DFT results

Nb2Sn [No. 139]
functional: DFT (r2SCAN)
mass per unit volume: 8.81 g/cc
E_hull (compound itself excluded from the hull): 16 meV/atom
energy of cohesion: 5.57 eV/atom
Fermi-level density of states: 0.42 per eV per atom

La6PrTe8 [Fm-3m]
functional: r²SCAN+rVV10
heat of formation: -1.83 eV/atom

ordered GdI0.5Cl2.5 (001) [No. 38]
functional: DFT (r2SCAN)
E_surf: 0.02 J/m^2

ordered InAs0.5P0.5 [No. 115]
functional: G0W0@r²SCAN (with r²SCAN's spin-orbit coupling added)
computed G0W0+SOC direct band gap: 0.83 eV
computed minimum direct gap minus fundamental gap from G0W0 with spin-orbit coupling: 0.00 eV

CoTaTe5 [No. 63]
functional: r²SCAN+rVV10
plasma frequency along the a axis: 4.01 eV
ω_p (E ∥ b): 2.09 eV
plasma frequency for light polarized along c: 1.98 eV
intraband plasma frequency maximised over crystal directions: 4.01 eV

Al2GeS [No. 122]
functional: r²SCAN+rVV10
heat of formation: -0.50 eV/atom

MgAl2GeN4 [No. 121]
functional: Boltzmann equation in r²SCAN
relative coherence contribution to the lattice thermal conductivity at 300 K (BTE, r2SCAN): 0.00 %
r2SCAN Boltzmann-transport lattice thermal conductivity anisotropy (highest/lowest direction) at 300 K: 1.04
lattice thermal conductivity along the least conductive direction at 300 K (BTE, r2SCAN): 89.98 W m-1 K-1
mode-averaged phonon linewidth normalized by frequency at 300 K with the r2SCAN meta-GGA: 0.3 %
isotropic average of the lattice thermal conductivity tensor at 300 K (Boltzmann transport, r2SCAN meta-GGA): 92.38 W m-1 K-1

Ti3Sn7O20 [No. 65]
functional: DFT (r2SCAN)
ε_∞: 4.80
min ω_opt(Γ): 76 cm^-1
highest zone-centre phonon wavenumber with the longitudinal-optical (LO) correction: 772 cm^-1
mean infrared-active phonon frequency: 265 cm^-1